Simulation summary

At the r²SCAN+rVV10 level, AuIn15Se16S8 [Cm, #8] shows a magnetic moment per atom of 0.05 Bohr magnetons per atom.
According to a search for surface states (r²SCAN), SrSeO3 (strontium selenite) [P2_1/m, #11] (remark: may differ on a face or cut of like energy) has a calculated extent of unoccupied surface states into the band gap of 0.03 eV, a calculated intrusion of filled surface bands into the bulk gap of 0.00 eV and a calculated combined extension of occupied and unoccupied surface states into the gap of 0.03 eV.
At the r²SCAN+D4 level, Ag4Ta7VF48 [P1, #1] shows a volume of 14.3 Å³/atom.
According to DFT-r2SCAN, Hf2Ti3C4 [C2/m, #12] has a volume of 12.4 Å³/atom.
At the DFT-r2SCAN level, Cu6ZnO8 [Fm-3m, #225] (remark: the magnetic order is undecided) shows a maximum magnetic moment on an individual atom of 0.46 μB, a magnetisation μ0M of 0.12 T, an absolute value of the spin polarization at EF of 51 % and a ferromagnetic stabilization energy relative to the lowest competing magnetic order of -10 meV per magnetic atom.
At the the study of adsorption in HSE06+D4 (starting from r²SCAN's structures) level, the (010) surface of SrPdIn [Pnma] shows a S adsorption energy (HSE06+D4) of -2.222 eV.
According to r²SCAN+rVV10, ThBi2 [P4/nmm, #129] has a bulk modulus K of 72 GPa.
At the the study of a defect (r²SCAN, against HSE06's band edges, with one trapped carrier's self-interaction removed) level, interstitial Li in GaAl3O6 [R-3] shows a defect formation enthalpy at mid-gap EF under the growth conditions most favourable to the defect of 1.60 eV and a formation energy of interstitial Li at mid-gap, referenced to elemental Li of -0.74 eV.
According to r²SCAN+rVV10, Pb23FeSn8Te32 [Cm, #8] has a volume of 33.5 Å³/atom.
According to RPBE, the (021) surface of Y3Ir3Al [Cmcm] (slab: large) has a DFT-RPBE adsorption energy E_ads of H of -0.70 eV, a CO adsorption energy (RPBE) of -1.95 eV and a relative adsorption energy Ead(H) − Ead(CO) at the RPBE level of 1.25 eV.
According to r²SCAN0, Sr24CeHf5O36 [P-3, #147] has a ρ_calc of 5.96 g/cm³ and an energy relative to competing phases of 80 meV/atom.
At the HSE06 (on a learned potential's structures, which DFT didn't relax again where its forces were small, with any size correction from that potential's own relaxations, and in HSE06's lattice) level, ilmenite-type zinc metatitanate [R-3, #148] shows a hydrogen interstitial migration energy along the most favorable pathway (HSE06) of 0.686 eV.